Simulation summary

compound	system	method	remark	harmonic vibrational frequency (intensity-weighted average) [cm^-1]
OH-terminated α-cristobalite SiO2(101) with 4.9 single Si-OH groups per nm²	band of the O-H stretch of hydrogen-bonded OH bonded to Si (2 modes per cell) at the reacting site before the step Hf-O-H* + ZnEt2 → Hf-O-ZnEt* + C2H6 (earlier: HfCl4 binds at O-H and loses Cl as HCl, then H2O replaces the grafted group's Cl with OH, releasing HCl (three times)), cell area 1.6 nm²	rev-vdW-DF2	such values missed their lab check in r2SCAN+rVV10	3206